Computed values

## LaGaSb2 (space group C2221)
r²SCAN+rVV10 results
imaginary part of the interband dielectric function at 0.5 eV: 28
imaginary part of the interband dielectric function at 0.75 eV: 30
imaginary part of the interband dielectric function at 1 eV: 22
imaginary part of the interband dielectric function at 1.25 eV: 15
imaginary part of the interband dielectric function at 1.5 eV: 16
imaginary part of the interband dielectric function at 2 eV: 16

## Sc5ON4 (space group Immm)
DFT-r2SCAN results
imaginary part of the interband dielectric function at 3 eV: 1.9
imaginary part of the interband dielectric function at 5 eV: 5.0

## Ta2NiAs (space group Amm2)
DFT-r2SCAN results
imaginary part of the interband dielectric function at 3 eV: 18
imaginary part of the interband dielectric function at 5 eV: 14

## Zr2NbGe2 (space group P4/mbm)
DFT-r2SCAN results
imaginary part of the interband dielectric function at 0.5 eV: 44
imaginary part of the interband dielectric function at 0.75 eV: 33
imaginary part of the interband dielectric function at 1 eV: 33
imaginary part of the interband dielectric function at 1.25 eV: 28
imaginary part of the interband dielectric function at 1.5 eV: 22
imaginary part of the interband dielectric function at 2 eV: 17

## LaTaSi3 (space group P6_3/mmc)
DFT-r2SCAN results
imaginary part of the interband dielectric function at 3 eV: 22
imaginary part of the interband dielectric function at 5 eV: 13

## Mo2GaC MAX phase (space group P6_3/mmc)
DFT-r2SCAN results
imaginary part of the interband dielectric function at 0.5 eV: 41
imaginary part of the interband dielectric function at 0.75 eV: 24
imaginary part of the interband dielectric function at 1 eV: 27
imaginary part of the interband dielectric function at 1.25 eV: 40
imaginary part of the interband dielectric function at 1.5 eV: 30
imaginary part of the interband dielectric function at 2 eV: 12

## Y8ZnTe4S3 (space group R-3m)
r²SCAN+rVV10 results
imaginary part of the interband dielectric function at 3 eV: 5.6
imaginary part of the interband dielectric function at 5 eV: 7.9

## Sc6SnBi2Te3 (space group C2/m)
r²SCAN+rVV10 results
imaginary part of the interband dielectric function at 0.5 eV: 4.5
imaginary part of the interband dielectric function at 0.75 eV: 7.4
imaginary part of the interband dielectric function at 1 eV: 8.9
imaginary part of the interband dielectric function at 1.25 eV: 10
imaginary part of the interband dielectric function at 1.5 eV: 12
imaginary part of the interband dielectric function at 2 eV: 12

## ScSeS (space group P2_1)
DFT-r2SCAN results
imaginary part of the interband dielectric function at 3 eV: 9.0
imaginary part of the interband dielectric function at 5 eV: 7.9

## Ga5Al6 (space group C2/m)
DFT-r2SCAN results
imaginary part of the interband dielectric function at 3 eV: 6.4
imaginary part of the interband dielectric function at 5 eV: 1.3

## PrCuSn (space group P63/mmc)
DFT-r2SCAN results
imaginary part of the interband dielectric function at 3 eV: 11
imaginary part of the interband dielectric function at 5 eV: 9.7

## Sc4RhAl (space group F-43m)
DFT-r2SCAN results
imaginary part of the interband dielectric function at 0.5 eV: 80
imaginary part of the interband dielectric function at 0.75 eV: 47
imaginary part of the interband dielectric function at 1 eV: 47
imaginary part of the interband dielectric function at 1.25 eV: 34
imaginary part of the interband dielectric function at 1.5 eV: 25
imaginary part of the interband dielectric function at 2 eV: 21

## Y3NiGa3Sn2 (space group P-62m)
DFT-r2SCAN results
imaginary part of the interband dielectric function at 3 eV: 20
imaginary part of the interband dielectric function at 5 eV: 7.2

## NbVNi (space group Imma)
DFT-r2SCAN results
imaginary part of the interband dielectric function at 3 eV: 22
imaginary part of the interband dielectric function at 5 eV: 11

## La3Ag2Zn2 (space group Immm)
DFT-r2SCAN results
imaginary part of the interband dielectric function at 3 eV: 6.7
imaginary part of the interband dielectric function at 5 eV: 4.9

## Fe3Al2Si (space group P-3m1)
DFT-r2SCAN results
imaginary part of the interband dielectric function at 3 eV: 11
imaginary part of the interband dielectric function at 5 eV: 6.3